First-principles data

According to r²SCAN+rVV10, the band of the O-H stretch of hydrogen-bonded OH bonded to Si (one mode per cell) at the reacting site after the step O-H* + (O)2MoCl3* → (O)3MoCl2* + HCl (earlier: MoCl5 binds at O-H and loses Cl as HCl, then the grafted group loses Cl as HCl to another O-H) on amorphous SiO₂ with 4.1 OH/nm² (1.5 nm² surface cell) (remark: not checked against measurements; one small patch, and a learned potential made the glass; the product may have lower forms) has an out-of-plane IR intensity per cell of 8.5 km/mol.